DFT results

In the lab, unstrained TiO2 (brookite, Pbca) shows a band gap of 3.0 eV. RS-DDH gives brookite TiO2 (Pbca) (+3.6% shear strain between [001] and [100]) a theoretical smallest direct gap of 3.691 eV.
BEEF-vdW gives C8H6N2O2Se4 (P-1) (at 1.5 GPa) a theoretical smallest direct gap of 0.504 eV.
DFT-PBEsol gives LaTaO4 (I41/a) a theoretical smallest direct gap of 4.690 eV.
DFT-PBEsol predicts that Cu3AgZn2Si2Te8 (C2) has a theoretical smallest direct gap of 0.161 eV.
PBEsol+D3(BJ) predicts that ordered Mg0.5Zn0.5S (Pmc2_1) has a theoretical smallest direct gap of 2.753 eV.
DFT-HSE06 predicts that Pb2CdSnTe4 (R3m) (-1.5% uniaxial strain along [0001]) (remark: doubtful: the cell may not be fully relaxed) has a theoretical smallest direct gap of 0.917 eV and an energy relative to the unstrained cell of 1.132 meV/atom.
HSE12s gives Ga3N2P (R32) a theoretical smallest direct gap of 3.039 eV.
GLLB-SC predicts that ordered Hf0.25Zr0.25Ti0.5O2 (Cm) has a theoretical smallest direct gap of 5.174 eV.